- orthorhombic RbAgB2F8 (No. 38): optB88-vdW electron effective mass 0.89 electron masses
- Na3YIn2S6 (C2/m): PET-OMAD-S (machine-learned potential) shear modulus (Hill average) 28.76 GPa, Young's modulus (Hill average) 71.86 GPa, highest zone-centre vibration of the computed cell 282.7 cm⁻¹, energy of mixing from NaInS2 and NaYS2 in the R-3m structure 20.04 meV/atom, Poisson's ratio (Hill average) 0.249, longitudinal speed of sound in a polycrystal 4.777 km/s
- Cd4ZnS3Se2 (R3m): DFT-PBEsol lattice constant a 4.119 Å, lattice constant c 50.99 Å
- rhombohedral ordered InSe0.5S0.5 (No. 160), free-standing 2D crystal, 3 layers: DFT (LDA) (remark: doubtful) electron affinity 4.72 eV
- orthorhombic ordered Sn0.5Ge0.5S (No. 26), free-standing 2D crystal, 3 layers: HSE06@PBE (remark: doubtful) ionization energy 4.40 eV
- cubic PdTe2 (palladium ditelluride) (No. 205), (001) facet, 13.4 Å film: DFT-PBE surface energy 0.23 J/m²
- tetragonal ordered Ga0.8Al0.2N (No. 82): HSE06@PBE calculated smallest direct gap 3.513 eV; vs expt.: Ga0.8Al0.2N (alloy, P63mc): optical gap = 3.88 eV (film, 298 K, n-type, on sapphire, transmission cut-off near 320 nm, optical transmission)
- Y3Ag2, (100)-oriented slab, about 8 Å thick: DFT (LDA) density of states within about 0.2 eV of the Fermi level 1.333 states/eV per atom
- orthorhombic Co4Pt3Pd (No. 65): TPSS density of states within about 0.4 eV of the Fermi level 1.060 states/eV per atom, spin polarisation near the Fermi level -59.67 %, largest spin moment on one atom 1.874 μB
- orthorhombic RuMnO4 (No. 65), substitutional Cl impurity at the O site (ClO) (next to 1 Mn and 2 Ru), 6.25% Cl: DFT-PBEsol (remark: doubtful) density of states within about 0.4 eV of the Fermi level 0.532 states/eV per atom, spin polarisation near the Fermi level 2.65 %, net spin moment of the cell 6.029 μB, largest spin moment on one atom 2.506 μB
- CuPt-ordered Ga0.5Al0.5As (No. 160): HSEsol calculated band gap 1.40 eV
- GeSi15 (Amm2), P substituting for Si (site 4 of 8), 1 in 30: DFT-PBE (remark: doubtful: it includes the strain energy of another functional's geometry) substitution energy 0.20 eV
- SnSiC2 (P3m1): DFT-PBEsol lattice constant a 3.320 Å, lattice constant c 16.41 Å
- orthorhombic ScVB2(100) surface (No. 31), 4.6 Å film: PET-OMAD-S (machine-learned potential) surface energy 2.71 J/m²
- CdIn2SeS3 (P1): DFT-HSE06 calculated band gap 2.33 eV
- hexagonal TiMoN2 (No. 187): DFT (LDA) density of states within about 0.2 eV of the Fermi level 0.353 states/eV per atom, mean Fermi velocity 2.041 10⁵ m/s